Simulation summary

H at an interstitial site of a-InGaSnZnO (In:Ga:Sn:Zn = 2:1:1:2) (145-atom sample no. 5) was studied in HSE06 (remark: a learned potential made the glass; the activation energy is too high, to judge by measurements on In-Ga-Zn oxides), where its long-range Em from the lowest-energy site in the +1 charge state equals 1.39 eV.
Within harmonic transition-state theory on rev-vdW-DF2, breakdown of SiH(CH3)3* into SiH(CH3)2* and CH3* on an Mo(110) surface carrying a preadsorbed Cl layer of 8.0 atoms per nm² (1.12 nm² cell) (remark: this method missed its lab check on clean surfaces' barriers; the barrier may be too high, as the path starts above the reactants' lowest state; the layer rearranges into a higher form than its reference, and a lower one may exist; may be too fast, as any rise to the separated fragments isn't counted) is found to have a log10(k1/s⁻¹), forward step, T = 200 °C of -14.6, a log10(k1/s⁻¹), forward step, T = 300 °C of -10.3, a log10(k1/s⁻¹), forward step, T = 400 °C of -7.2 and a log10 of the reactive sticking coefficient at 300 °C, neglecting site blocking by the layer of -23.3.
A Zn atom (bonded to 4 O; 3.59 Å from the defect) at interstitial H (charge -1; as H on metal; nearest metals Zn at 1.6 Å, Ga at 1.7 Å, Ga at 3.1 Å, Zn at 3.2 Å and Zn at 3.4 Å) in amorphous ternary oxide containing gallium and zinc in a mole ratio of 1 to 5 was studied in LAK on r²SCAN geometries (remark: such values missed their lab check; a learned potential made the glass; usually not the lowest form at this charge), where its ⁶⁷Zn NMR quadrupolar coupling parameter C_Q equals 25.5 MHz.
Within ωB97X-D3(BJ), the homogeneous gas reaction in which IrCl(CO)2 oxidatively adds CH3CH2I to afford Ir(C2H5)ClI(CO)2 is found to have an activation entropy at 298 K and 1 bar relative to the separated reactants on the singlet surface of -180.3 J/(mol K) and a zero-point energy correction to the activation enthalpy from separated reactants (singlet pathway) of -0.4 kJ/mol.
Within r²SCAN+rVV10, cation-deficient wurtzite Zn0.67Mg0.33O with 2.08% of cation sites vacant to compensate La on 4.17% of cation sites (stress-free, one quasi-random Zn29Mg16La2O48 cell) (remark: not checked against measurements) is found to have a lattice parameter a of 3.282 Å and a lattice parameter c of 5.120 Å.
Within r²SCAN+rVV10, a Pca2_1 HfO2 (111) slab in vacuum (2 cation layers) (polar axis c, with 4 × (O replaced by 2 F) on each face per 45 Å² cell) (remark: not checked against measurements; it may have no barrier to the lower form; only metastable) is found to have a ⟨dM–O⟩ for μ_3-O at the negative polar surface of 2.06 Å, a mean Bader charge on O atoms coordinated to 3 cations on the negatively poled surface of -1.28 e, a ⟨dM–O⟩ for μ_4-O at the negative polar surface of 2.20 Å and a mean Bader charge on O atoms coordinated to 4 cations on the negatively poled surface of -1.32 e.
Within harmonic transition-state theory on RPBE//rev-vdW-DF2, the surface reaction Ru(C2H5)Cl(CO)3_ads → RuCl(CO)3_ads + C2H5_ads at the Al/Ru-terminated (110) surface of RuAl is found to have a log10 of the backward rate constant in site⁻¹ s⁻¹ at 300 °C and unit coverages of -1.2.
Within ωB97M-V/C-PCM//B3LYP-D4, the oxidation of the Si-Si bond in the silicon cluster model SiF3-SiH2OH by H2O2 in aqueous solution (3 further explicit waters, etchant at 1 mol/L, multistep oxidation) (remark: this method missed its lab check) is found to have a G(reactant complex) − G(separated reactants) at 25 °C of 18.1 kJ/mol, a Gibbs free energy change at 25 °C from the separated reactants to transition state 1 (Si-O bond-forming step) of 32.5 kJ/mol, a ΔG of the first intermediate (adduct) vs. separated reactants at 25 °C of 31.7 kJ/mol, a ΔG(separated reactants → adduct Int2) at 25 °C of 29.9 kJ/mol, a Gibbs energy of the third transition state relative to the separated reactants (2 Si-O bonds form, Si-Si breaks, O-O breaks and H transfer, 25 °C) of 55.3 kJ/mol and a Gibbs energy ΔG of the post-reactive complex relative to the reactants at infinite separation (25 °C) of -556.6 kJ/mol.